Computed values

amorphous Ta₂O₅ surface with an OH density of 4.7 nm⁻², H2O adsorbed on a full inhibitor layer of butanethiol (bound by BuSH + OH* → C4H9S* + H2O; 3.1 per nm²), surface cell area 1.27 nm²; r²SCAN+rVV10 (remark: one patch of a glass that a learned potential made; the slab has a lower form); shortest O–Ta distance between the molecule and the surface (O in the molecule, Ta in the surface): 2.23 Å; shortest H–S distance between the molecule and the surface (H in the molecule, S in the surface): 2.14 Å; maximum fractional increase in the molecule's O-H bond length upon adsorption: 5 %; adsorbate net charge from Bader analysis: -0.01 e